Calculations on monoclinic Pt3HfS8 (No. 12) with HSE06+D3 (remark: doubtful: differences from other cells or methods may come from unequal k-meshes, smearings or other settings) yield a conduction-band effective mass of 0.44 m0.